o-SiP (scheme: MBD, parts: layers) was studied in HSE06+MBD (on r2SCAN+rVV10's structures), where its E_exf (HSE06+MBD) equals 13.6 meV Å⁻².